First-principles data

We ran rev-vdW-DF2 on Ru(cymene)(chd) adsorbed on Ru(0001) precovered with 7.5 O per nm² (1.59 nm² cell, chd: 1,3-cyclohexadiene, cymene: p-cymene) (remark: includes a transfer of charge that depends on the cell, and is probably overstated) and found that its longest Ru-C bond length within the adsorbate is 2.26 Å and its longest C-C bond length within the adsorbate is 1.54 Å.